Simulation summary

AlMe2Cl adsorbed on bare monoclinic WO3(001) (associative (non-dissociative) adsorption at 0.92 nm⁻²) was studied in r2SCAN+rVV10 (remark: at best metastable, as a reacted form is lower in r2SCAN+rVV10), where its q_ads (Bader, net) equals 0.17 e and its adsorbate-induced shift of the vacuum level equals 0.07 eV.
Within r2SCAN+rVV10, Co(CO)3(NO) on Ru(0001)-(1×1)-H with H in fcc hollow sites (associative (non-dissociative) adsorption at 0.99 nm⁻²) (remark: at best metastable, as a reacted form is lower in r2SCAN+rVV10) is found to have a q_ads (Bader, net) of -0.02 e and an adsorbate-induced work-function shift, Δφ of -0.07 eV.
acetylacetone (enol) adsorbed on hydroxylated α-Al2O3(0001), with 15.3 bridging OH per nm² (associative (non-dissociative) adsorption at 0.73 nm⁻²) was studied in r2SCAN+rVV10, where its q_ads (Bader, net) equals 0.00 e and its adsorbate-induced shift of the vacuum level equals -0.05 eV.
Within r2SCAN+rVV10, SF4 on 1 ML H-capped Si(111) (one H atop each top Si) (associative (non-dissociative) adsorption at 0.87 nm⁻²) is found to have a q_ads (Bader, net) of -0.04 e and an adsorbate-induced shift of the vacuum level of 0.22 eV.
cyclo-C(CH2)CCHCHCH_ads at the Al/Sc-terminated Al3Sc(111) surface was studied in rev-vdW-DF2, where its total net Bader charge summed over the adsorbate atoms equals -2.00 e, its adsorption-induced work function change at a coverage of one adsorbate per 1.16 nm² equals -0.25 eV and its highest adsorbate normal-mode frequency (harmonic approximation) equals 3125 cm⁻¹.
NiCp2 adsorbed on bare Rh(111) (associative (non-dissociative) adsorption at 1.01 nm⁻²) was studied in r2SCAN+rVV10 (remark: partly dissociated, with a bond stretched by over 18%; the clean slab may have lower forms), where its q_ads (Bader, net) equals -0.19 e, its adsorbate-induced work-function shift, Δφ equals -1.50 eV and its absolute Hirshfeld spin moment of the adsorbate equals 0.55 Bohr magnetons.
Within r2SCAN+rVV10, atomic O adsorbed on graphite(0001) (coverage of 0.77 nm⁻²) is found to have a q_ads (Bader, net) of -0.87 e, an adsorbate-induced work-function shift, Δφ of 0.29 eV and an absolute Hirshfeld spin moment of the adsorbate of 0.00 Bohr magnetons.
Ti(N(CH3)2)2Cp adsorbed on Si-terminated C54-TiSi2(111) was studied in rev-vdW-DF2, where its total net Bader charge summed over the adsorbate atoms equals -0.39 e, its adsorption-induced work function change at a coverage of one adsorbate per 1.82 nm² equals -1.00 eV and its highest adsorbate normal-mode frequency (harmonic approximation) equals 3156 cm⁻¹.
SiMe3(NMe2) adsorbed on α-cristobalite SiO2(101) with 4.9 F per nm² (associative (non-dissociative) adsorption at 0.61 nm⁻²) was studied in r2SCAN+rVV10, where its q_ads (Bader, net) equals 0.11 e and its adsorbate-induced shift of the vacuum level equals -1.04 eV.
Within rev-vdW-DF2, Mo(N(CH3)2)3 adsorbed on Mo(111) is found to have a total net Bader charge summed over the adsorbate atoms of -0.74 e, an adsorption-induced work function change at a coverage of one adsorbate per 1.55 nm² of -0.56 eV and a highest adsorbate normal-mode frequency (harmonic approximation) of 3036 cm⁻¹.
MeOH adsorbed on bare cubic TaN(100), distorted (associative (non-dissociative) adsorption at 0.65 nm⁻²) was studied in r2SCAN+rVV10 (remark: the thin slab distorts; the surface is metastable, as it has a lower form), where its q_ads (Bader, net) equals 0.00 e and its adsorbate-induced work-function shift, Δφ equals -0.41 eV.
Within r2SCAN+rVV10, Zr(NEtMe)4 adsorbed on hydroxylated hexagonal La2O3(0001), with 10.0 OH per nm² (associative (non-dissociative) adsorption at 0.83 nm⁻²) (remark: one of several forms of this termination; the surface is metastable, as it has a lower form; a bond of the surface opens) is found to have a q_ads (Bader, net) of -0.03 e and an adsorbate-induced shift of the vacuum level of 0.96 eV.